Simulation summary

HSEsol gives Sr3HfTi2O9 (space group P4/mmm) (at 5 gigapascals) a theoretical smallest direct gap of 3.599 eV.